With r2SCAN, we obtain for full-Heusler Ni2HfSn an absorptive part of the interband relative permittivity at 0.5 eV of 17, an absorptive part of the interband relative permittivity at 0.75 eV of 18, an absorptive part of the interband relative permittivity at 1 eV of 24, an absorptive part of the interband relative permittivity at 1.25 eV of 19, an absorptive part of the interband relative permittivity at 1.5 eV of 15 and an absorptive part of the interband relative permittivity at 2 eV of 13. Calculations on LaAu2AlGe (No. 129) with r2SCAN yield an absorptive part of the interband relative permittivity at 0.5 eV of 52, an absorptive part of the interband relative permittivity at 0.75 eV of 34, an absorptive part of the interband relative permittivity at 1 eV of 25, an absorptive part of the interband relative permittivity at 1.25 eV of 15, an absorptive part of the interband relative permittivity at 1.5 eV of 14 and an absorptive part of the interband relative permittivity at 2 eV of 15. With r2SCAN, we obtain for Ti3C2Sb (No. 194) an absorptive part of the interband relative permittivity at 3 eV of 14 and an absorptive part of the interband relative permittivity at 5 eV of 11. Calculations on cubic titanium trialuminide with r2SCAN yield an absorptive part of the interband relative permittivity at 3 eV of 18 and an absorptive part of the interband relative permittivity at 5 eV of 16. Calculations on ZnGa4 (P4/mmm) with r2SCAN yield an absorptive part of the interband relative permittivity at 3 eV of 9.6 and an absorptive part of the interband relative permittivity at 5 eV of 2.7. With r2SCAN, we obtain for SrPd6Ga4 (P-6m2) an absorptive part of the interband relative permittivity at 3 eV of 11 and an absorptive part of the interband relative permittivity at 5 eV of 5.4. With r2SCAN, we obtain for Ho2Ru3Ge5 (No. 72) an absorptive part of the interband relative permittivity at 3 eV of 16 and an absorptive part of the interband relative permittivity at 5 eV of 12. Calculations on Ti5W (P-62m) with r2SCAN yield an absorptive part of the interband relative permittivity at 3 eV of 17 and an absorptive part of the interband relative permittivity at 5 eV of 9.2. Calculations on Ti4VMn5 (No. 123) with r2SCAN yield an absorptive part of the interband relative permittivity at 3 eV of 20 and an absorptive part of the interband relative permittivity at 5 eV of 11. Calculations on Sr5AgGa2 (No. 140) with r2SCAN yield an absorptive part of the interband relative permittivity at 3 eV of 2.7 and an absorptive part of the interband relative permittivity at 5 eV of 4.6. With r²SCAN+rVV10, we obtain for SnTe (P63/mmc) an absorptive part of the interband relative permittivity at 0.5 eV of 0.83, an absorptive part of the interband relative permittivity at 0.75 eV of 0.59, an absorptive part of the interband relative permittivity at 1 eV of 8.1, an absorptive part of the interband relative permittivity at 1.25 eV of 19, an absorptive part of the interband relative permittivity at 1.5 eV of 24 and an absorptive part of the interband relative permittivity at 2 eV of 40. With r2SCAN, we obtain for BaMg6Cd2 (No. 123) an absorptive part of the interband relative permittivity at 3 eV of 5.0 and an absorptive part of the interband relative permittivity at 5 eV of 1.5.